Task: estimate the RPBE on r2SCAN geometries result for Fe in solid solution in molybdenum monocarbide (MoC) (space group P$\bar{6}$m2) (rich limits set by the pure elements or spontaneous vacancies, ignoring other compounds) (remark: the same calculation in r2SCAN missed its lab check; this route is in doubt).
Answer: activation energy for C-vacancy-mediated diffusion at equilibrium under Mo-rich conditions, referenced to the most stable site 5.96 eV and C-rich equilibrium activation enthalpy of diffusion via V_C, with its most stable site as the zero of energy 7.06 eV